amorphous Si$_{3}$N$_{4}$ with 4.3×10¹⁴ cm⁻² NH$_{2}$ and 4.3×10¹⁴ cm⁻² NH, reaction [C2H3O2]* + HfCl4 → Cl* + [C2H3O2]HfCl3 at a full inhibitor layer of acetic acid (bound by AcOH + NH2* → C2H3O2* + NH3; 4.3 per nm²), less one molecule per cell,, 10 Pa gas pressure, 1.16 nm² cell by transition-state theory on r²SCAN+rVV10 (remark: not checked against measurements; its edge-sharing tetrahedra may be unusually reactive; one patch of a glass that a learned potential made; the slab has a lower form; with estimated vibrations) → common logarithm of the net per-site reaction rate in s⁻¹ at 150 °C, competition from other reactions ignored -15.7, common logarithm of the net per-site reaction rate in s⁻¹ at 250 °C, competition from other reactions ignored -10.2, common logarithm of the net per-site reaction rate in s⁻¹ at 350 °C, competition from other reactions ignored -6.5
a-TiO$_{2}$ slab with 4.1 surface OH per nm², reaction Ru(tmm)(CO)3 → Ru(tmm)(CO)2* + CO (Ru(tmm)(CO)3 = tricarbonyl(trimethylenemethane)ruthenium) at a full inhibitor layer of pyridine (bound by pyridine + H* → C5H6N*; 1.4 per nm²), less one molecule per cell,, simulation cell cross-section 1.46 nm² by optB88-vdW//r²SCAN+rVV10 (remark: not checked against measurements; one patch of a glass that a learned potential made) → ΔE, separated reactants → adsorbed products 0.19 eV, net reaction energy with reactants and products at infinite separation 0.53 eV
low-density a-InGaZnO$_{4}$ (ρ = 4.75 g/cm³), In atom (bonded to 4 O; 3.66 Å from the defect) at an O vacancy (charge +2; the missing O was bonded to 1 In, 1 Ga and 2 Zn; nearest metals Zn at 2.0 Å, Ga at 2.1 Å, Zn at 2.1 Å, In at 2.9 Å and Zn at 3.1 Å) by LAK on r²SCAN geometries (remark: such values missed their lab check, which had only other elements; a learned potential made the glass) → ¹¹⁵In NMR quadrupolar coupling parameter C_Q -374 MHz
gas-phase ion-pair formation e⁻ + SiMe2F(NHSiMe3) → SiMeF(NHSiMe3)⁺ + CH3⁻ + e⁻ by r²SCAN-D4//ωB97X-D3(BJ) (remark: not checked against measurements) → thermochemical onset at 0 K 9.95 eV